First-principles data

formula & symmetry & system & functional & remark & result \\
\hline
tetragonal Pt2Si & I4/mmm & freestanding 0.4-nm-thick (001)-oriented thin film, 3 atomic layers, both faces Si-terminated & RPBE on rescaled r2SCAN geometries & - & density of states at the Fermi level 0.136 states/(eV atom) \\
the transition state of the gas-phase protolysis Ni(CH2CHCH2)Cp + CH3CH(CH3)OH → Ni(CH3CH(CH3)O)Cp + CH3CHCH2 & - & singlet path & ωB97X-D3(BJ) & spin-contaminated & magnitude of the imaginary frequency 1459 cm-1; total Hirshfeld charge on the first reactant's atoms 0.04 e; magnitude of the net spin population on the first reactant's atoms 0.02 \\
hydroxylated monoclinic HfO2(-111), with 2.3 terminal OH and 2.3 bridging OH per nm² & - & band of the Si-O stretch of O bonded to Hf and Si (one mode per cell) at the reacting site after the step O-H* + SiH3(NSi2H6) → O-SiH3* + disilazane, 1.3 nm² cell & DFT-PBEsol & not checked against measurements; the product may have lower forms & infrared intensity (per cell, field normal to the surface) 7.0 km/mol \\
OH-terminated α-cristobalite SiO2(101), 4.9 single SiOH/nm² & - & reaction O-SiHCl2* + OH → O-SiHCl(OH)* + Cl (ligand's substitution by a radical; following O-H* + SiHCl3 → O-SiHCl2* + HCl; the grafted Si is bonded to one O of the surface), 1.63 nm² cell & r2SCAN+rVV10 & an electron probably moves on adsorption; the surface has already gained unpaired spins & zero-point correction to the adsorption energy before reaction 0.06 eV \\
EtOH adsorbed on bare Si(111), with adatoms and rest atoms (2×2) & - & coverage 0.65 per nm², intact & r2SCAN+rVV10 & - & deformation energy of the surface 0.06 eV; deformation energy of the adsorbate 0.07 eV; interaction energy of the deformed adsorbate and surface -0.80 eV; nonlocal dispersion term of the adsorption energy -0.18 eV \\
N on O's site in amorphous Ga-Zn oxide (Ga:Zn = 1:1) & - & at an O site originally bonded to Ga at 1.85 Å, Ga at 1.89 Å, Zn at 1.97 Å & DD-PBE0 & a learned potential made the glass; not checked against measurements, and a related check on crystals missed; a single hole may be bound too weakly; one site in one model; includes a lasting rearrangement of the glass & transition level below conduction band (0/-1) 2.09 eV; transition level above valence band (0/-1) 2.01 eV \\
bare W(100) surface & - & one impact of a neutral 25 eV He atom, incident along the normal, on a line that passes 1.86 Å from W at the top and 1.99 Å from W at the top, slab at 0 K, depths below the host's highest atom, negative above it & r2SCAN molecular dynamics & one trajectory, not a mean & gain in potential energy (at 456.3 fs) 12.50 eV \\
reaction [CH3][N]1[Si]2[N]([CH3])[C]12[CH3]* → cyclo[C(CH3)(NCH3)N(CH3)Si]* on Ni/Si-terminated NiSi(010) (axes b < a < c) & - & - & rev-vdW-DF2 & this method missed its lab check; further bonds break past the saddle & activation barrier from the adsorbed reactant 0.31 eV \\